DFT results

| formula | space group | case | theory | remark | result |
|---|---|---|---|---|---|
| GaN | - | N-site O adjacent to an interstitial F atom, charge +1, spin 1/2, about C1 symmetry, nucleus: Ga with 4 N at 1.95 to 1.96 Å, 2.7 Å from the atom with the most spin | r2SCAN on HSE06 geometries | this charge is never the stable one; the sign means little, as η is near 1 | ⁶⁹Ga quadrupole coupling constant 2.86 MHz |
| monoclinic GaInO4Zn | P2/m | O-site N adjacent to a Zn antisite on the Ga site, Ga and Zn ordered in rows, charge +3, spin 1/2, on the O site with 1 Ga and 3 In at a mean 2.15 Å, about C1 symmetry, nucleus: Ga with 5 O at 1.85 to 2.23 Å, 3.52 Å from the atom with the most spin | r2SCAN on HSE06 geometries | - | ⁶⁹Ga quadrupole coupling constant 19.6 MHz; Voronoi atomic spin population ρ 0.000 electrons |
| monoclinic Ga2O3 | - | missing Ga atom, charge -2, spin 1/2, on the Ga site with 4 O at a mean 1.84 Å, about Cs symmetry, nucleus: Ga with 4 O at 1.83 to 1.87 Å, 4.29 Å from the atom with the most spin | DD-PBE0 on HSE06 geometries | the state is in doubt | ⁶⁹Ga quadrupole coupling constant 15.5 MHz; Voronoi atomic spin population ρ 0.000 electrons |